Simulation summary

| crystal | symmetry | system | theory | result |
|---|---|---|---|---|
| alpha-Pt<sub>2</sub>Si | - | - | AM05 | density of electronic states g(E) within roughly 0.4 eV on either side of the Fermi level 0.274 states/eV per atom |
| Heusler TaCo<sub>2</sub>Al | - | Cr<sub>Al</sub> defect, site fraction 1/8 | DFT-r2SCAN | density of electronic states g(E) within roughly 0.4 eV on either side of the Fermi level 0.264 states/eV per atom; spin polarization around the Fermi energy 96.33 %; net μ<sub>spin</sub> per cell 19 μ_B; highest spin magnetic moment among all atomic sites 2.746 μ_B |
| Ta3ReSe8 | Imm2 | - | r2SCAN+rVV10 | density of electronic states g(E) within roughly 0.4 eV on either side of the Fermi level 0.363 states/eV per atom |
| Ag3In | C2/m | Ga substituting for In, 1 in 8 | r2SCAN+SOC | density of electronic states g(E) within roughly 0.4 eV on either side of the Fermi level 0.300 states/eV per atom |
| Ca2LaRh | Cmcm | Co substituting for Rh, 1 in 6 | DFT-PBEsol | density of electronic states g(E) within roughly 0.4 eV on either side of the Fermi level 0.773 states/eV per atom |
| Zr<sub>2</sub>InN MAX phase | - | Al<sub>In</sub> defect, site fraction 1/8 | SG4 | density of electronic states g(E) within roughly 0.4 eV on either side of the Fermi level 0.397 states/eV per atom |
| monoclinic Ga2 Pt2 Sr1 Y1 | #12 | - | r2SCAN+SOC | density of electronic states g(E) within roughly 0.4 eV on either side of the Fermi level 0.528 states/eV per atom |
| triclinic Ge3 I5 La6 | #2 | - | DFT-HSE06 | density of electronic states g(E) within roughly 0.4 eV on either side of the Fermi level 0.206 states/eV per atom |